Calculated properties

amorphous InGaZnO4 cooled from the melt at 3 K/ps, O atom (bonded to 1 In, 1 Ga and 2 Zn; to 1 In and 2 Zn without the defect; 3.60 Å from the defect) at interstitial H (charge +1; as a hydroxyl; nearest metals Ga at 2.3 Å, Ga at 2.7 Å, In at 2.8 Å, Zn at 2.9 Å and In at 3.0 Å)
functional: LAK on r2SCAN geometries
remark: such values missed their lab check; a learned potential made the glass; includes a lasting rearrangement of the glass
¹⁷O NMR quadrupolar coupling parameter C_Q: 2.18 MHz

Hf(OMe)4 adsorbed on W(110), with half a layer of O in threefold hollows (2×1), coverage 0.88 per nm², intact
functional: r2SCAN+rVV10
total Bader charge summed over the adsorbate atoms, net of nuclear charge: 0.07 e
ΔΦ: -0.87 eV

As vacancy near the Al2O3/cation-terminated In0.5Ga0.5As(001) interface, 4.8 Å into the In0.5Ga0.5As from interface 2, the lower cation-terminated (001) face of In0.5Ga0.5As against Al2O3, at a site bonded to 2 Ga + 2 In, Fermi level at the VBM of In0.5Ga0.5As, against grey As
functional: HSE06
remark: one site in one model; includes a wider rearrangement of the stack; not checked against measurements
defect formation energy E_f for q = -2: 4.71 eV

gas-phase reaction GaMe2Ph → GaMe2 + Ph
functional: CCSD(T)//PBE0-D3(BJ)
remark: not checked against measurements
bond-breaking enthalpy at 298 K: 371.2 kJ mol⁻¹

Si, tantalum at a substitutional site, charge -1, spin 1, about Td symmetry, nucleus: Si with 4 Si at 2.36 Å, 6.67 Å from the atom with the most spin, mean of 12 alike
functional: r2SCAN on HSE06 geometries
integrated spin magnetization in the atom's Voronoi volume: 0.001 electrons

a-GaZnO (Ga:Zn = 1:5), Zn atom (with a share of the trapped electrons; neighbours O at 1.92 and 2.00 Å; nearest metal Ga at 2.34 Å; 4.21 Å from the defect) at an O vacancy holding one H (charge -1; as H on metal; the missing O was bonded to 2 Ga and 1 Zn; nearest metals Ga at 1.7 Å, Zn at 1.8 Å, Ga at 2.5 Å, Zn at 3.1 Å and Zn at 3.3 Å)
functional: HSE06 ΔSCF on r2SCAN geometries
remark: not checked against measurements; a learned potential made the glass; metals trap two of the electrons, and in HSE06 such forms are almost never as stable as charge +1; without the cell's charged background, about 0.2 eV higher per unit of positive charge
zinc 2p core-level binding energy minus its mean value in the film without defects: 0.54 eV

acetylacetone (enol) adsorbed on hydroxylated anatase TiO2(001), with 4.7 terminal OH per nm², not dissociated, surface concentration 0.78E14 cm-2
functional: r2SCAN+rVV10
remark: the real surface's reconstruction is left out
total Bader charge summed over the adsorbate atoms, net of nuclear charge: 0.08 e
adsorption-induced vacuum level shift: -0.95 eV

am-Al2O3 with a surface F concentration of 7.2 at./nm², N atom (bonded to 2 C, and to Al of the surface) of intact adsorbed pyridine, adsorbed at a surface density of 0.90 × 10¹⁴ per cm²
functional: r2SCAN on r2SCAN+rVV10 geometries
remark: one small patch, and a learned potential made the glass; the surface is metastable, as it has a lower form
ground-state Bader charge of N: -1.47 e
Bader charge of N with the core hole (hole charge included): -1.27 e
core-hole-induced increase in the adsorbate's Bader electron count (overestimates CT): 0.10

amorphous In-Ga-Zn-O (In:Ga:Zn = 2:1:1), In atom (bonded to 5 O; 3.80 Å from the defect) at interstitial H (charge -1; as H on metal; nearest metals Ga at 1.8 Å, In at 2.0 Å, Zn at 2.5 Å, In at 3.1 Å and Ga at 3.2 Å)
functional: r2SCAN
remark: not checked against measurements; a learned potential made the glass; usually not the lowest form at this charge; without the cell's charged background, about 0.2 eV higher per unit of positive charge; with the core hole its sign may differ
initial-state indium 1s core-electron binding energy minus its mean value in the film without defects: -0.17 eV
defect-induced initial-state shift in the In 1s binding energy of the same atom: 0.03 eV

oxidation of the In–P bond in InP (modeled as the cluster In(OH)2(H2O)-PH2) by H2O2 together with H3O⁺ in water, nonconcerted oxidation, 3 additional explicit H₂O, 1 M preformed etchant complex
functional: ωB97M-V/SMD//B3LYP-D4
remark: this method missed its lab check; includes the metal's uptake of water; the metal may hold too few waters
ΔEel(separated reactants → reactant complex): -128.8 kJ mol⁻¹
electronic energy of the first intermediate relative to the separated reactants (with the bond whole and no new group other than water on the metal after the oxidant has split): -424.6 kJ/mol
electronic energy of the second intermediate relative to the separated reactants (with the bond whole and a new group other than water on the metal after the oxidant has split): -428.1 kJ/mol
Eel(TS3, In–O forming) − Eel(separated reactants): -408.9 kJ mol⁻¹
electronic energy of the third intermediate relative to the separated reactants (with the bond whole and a new group other than water on the metal after the oxidant has split): -426.7 kJ/mol
electronic energy of the fourth transition state (In–P bond breaking) with respect to the isolated reactants: -409.9 kJ mol⁻¹

amorphous In-Ga-Zn-O (In:Ga:Zn = 3:1:1), O atom (neighbours In at 2.04 Å (which has 5 O), In at 2.11 Å (5 O), In at 2.15 Å (6 O); 2.53 Å from the defect) at an O vacancy holding two H (charge 0; as two H on metals; the missing O was bonded to 3 In and 1 Ga; nearest metals Ga at 1.8 Å, In at 2.3 Å, In at 2.7 Å, In at 2.7 Å and In at 3.4 Å)
functional: LAK on r2SCAN geometries
remark: such values missed their lab check; a learned potential made the glass
¹⁷O NMR quadrupolar coupling parameter C_Q: 5.36 MHz
quadrupole asymmetry parameter η: 0.37

a-InZnO (In:Zn = 2:1), Zn atom (neighbours O at 2.04, 2.04, 2.06, 2.25 and 2.30 Å; nearest metal In at 3.01 Å; 2.76 Å from the defect) at interstitial H (charge +1; as a hydroxyl; nearest metals Zn at 2.4 Å, In at 2.7 Å, In at 2.7 Å, Zn at 2.8 Å and In at 2.9 Å)
functional: r2SCAN ΔSCF
remark: not checked against measurements; a learned potential made the glass; includes a lasting rearrangement of the glass; without the cell's charged background, about 0.2 eV higher per unit of positive charge
zinc 2p core-level binding energy minus its mean value in the film without defects: 0.29 eV

isolated slab with 6 metal-atom layers built from bulk antipolar Pbca ZrO2 in the (100) orientation, orientation given for a 10.1 × 5.3 × 5.1 Å bulk cell, each surface carrying 1 adsorbed H2O per 27 Å²
functional: r2SCAN+rVV10
remark: not checked against measurements
mean effective coordination number CN_eff for cation plane 1 from the top surface and its counterpart from the bottom surface: 6.0
mean effective coordination number CN_eff for cation plane 2 from the top surface and its counterpart from the bottom surface: 6.8
mean effective coordination number CN_eff for cation plane 3 from the top surface and its counterpart from the bottom surface: 6.9

one N atom replacing one O atom in amorphous In-Ga-Zn oxide (In:Ga:Zn atomic ratio 10:1:1), site: O, original bonds: O–In 2.01 Å, O–In 2.12 Å, O–In 2.14 Å
functional: HSE06
remark: a learned potential made the glass; not checked against measurements, and a related check on crystals missed; a single hole may be bound too weakly; one site in one model
(+/0) thermodynamic transition level below the conduction band edge: 0.50 eV
(0/-) thermodynamic transition level below the conduction band edge: 0.32 eV
(+/0) thermodynamic transition level above the valence band edge: 1.57 eV
(0/-) thermodynamic transition level above the valence band edge: 1.76 eV

HCHO adsorbate on (021)-oriented C49 TiSi2 terminated by its Si plane (lattice constants a < c < b)
functional: detailed balance with unit sticking on r2SCAN+rVV10//rev-vdW-DF2
remark: the same calculation in rev-vdW-DF2 missed its lab check on binding energies; the surface itself rearranges
log10 k_des(200 °C) in s⁻¹: -4.0
log10 k_des(300 °C) in s⁻¹: -0.2
log10 k_des(400 °C) in s⁻¹: 2.3

pristine (110) facet of Mo, ordered monolayer of the phosphonic acid C4H11O3P (R-PO(OH)2 → RPO3H* + ½ H2, R = butyl), packing density 4.09 molecules/nm², 2 per supercell
functional: rev-vdW-DF2
remark: not checked against measurements
reaction energy per molecule relative to the uncoated surface and gas-phase molecules (negative = favorable): -2.98 eV
grafting energy per unit area from the vapour onto the ungrafted surface (negative = favourable): -12.2 eV/nm²
work function of the unfunctionalized surface: 4.84 eV